- ScNiAl4Si2 in R-3m: r2SCAN net magnetization 0.00 Bohr magnetons per atom
- orthorhombic CaBaCs₂Sb₂ in Pccm, orthorhombic: r2SCAN+rVV10 net magnetization 0.00 Bohr magnetons per atom
- MnFeBe4 in F-43m: r2SCAN net magnetization 0.65 Bohr magnetons per atom
- rhombohedral W₂Fe₂Sr₂O₁₁ in R32, rhombohedral: r2SCAN+U net magnetization 0.00 Bohr magnetons per atom
- rhombohedral GaAgCs₂Br₆ in R3̄m, rhombohedral: r2SCAN+rVV10 net magnetization 0.00 Bohr magnetons per atom
- orthorhombic CuCaO₂Br in P222₁, orthorhombic: r2SCANh net magnetization 0.00 Bohr magnetons per atom
- monoclinic ferric arsenate in Cc, monoclinic: r2SCAN+U net magnetization 0.00 Bohr magnetons per atom
- TlAsO4 in I41/a: r2SCANh net magnetization 0.00 Bohr magnetons per atom
- orthorhombic silicon nitride in Pbam, orthorhombic: r2SCAN net magnetization 0.00 Bohr magnetons per atom
- TlY2O3Cl3 in P-3m1: r2SCAN+rVV10 net magnetization 0.00 Bohr magnetons per atom
- Ba2Mg4PtZn3 in P4mm: r2SCAN net magnetization 0.00 Bohr magnetons per atom
- monoclinic Y₂CaTe₄ in C2/m, monoclinic: r2SCAN+rVV10 net magnetization 0.00 Bohr magnetons per atom